- MgRuAs in P-62m, (10-10) surface, 17.3 Å film: r2SCAN+SOC calculated band gap 0.00 eV
- AuAg4 in I4/mmm, (101) surface, 8.5 Å film: HSE06 DOS near EF (about ±0.2 eV) 0.284 states/eV per atom
- 2H-BaNiO3 in P63/mmc, Zr substituting for Ni, 1 in 6: CAM-B3LYP calculated widest band gap in the vicinity of the Fermi level 6.207 eV, calculated highest occupied to lowest unoccupied eigenvalue gap 6.207 eV
- tetragonal AuTi2 in I4/mmm, (001)-oriented surface, film 22.3 angstroms in thickness: HSE03 calculated band gap 0.00 eV